{"formula": "an O vacancy in amorphous InGaZnO4 of low density (5.24 g/cm³)", "case": "mean over 9 sites with 1 In + 1 Ga + 1 Zn around the O site", "xc": "DFT-HSE06", "remark": "a learned potential made the glass; not checked against measurements", "lowest single-hop barrier (charge +2, the vacancy moves) [eV]": 0.74}